| formula | system | theory | remark | C_Q (e²qQ/h) of ¹⁷O [MHz] | η (EFG) |
|---|---|---|---|---|---|
| low-density non-crystalline InGaZnO4 (mass density 5.24 g/cm³) | O atom (bonded to 1 In and 2 Ga; 2.81 Å from the defect) at interstitial H (charge -1; as H on metal; nearest metals Ga at 1.6 Å, Zn at 3.1 Å, Zn at 3.2 Å, Ga at 3.2 Å and Zn at 3.3 Å) | r²SCAN | such values missed their lab check; a learned potential made the glass; usually not the lowest form at this charge | 4.85 | 0.09 |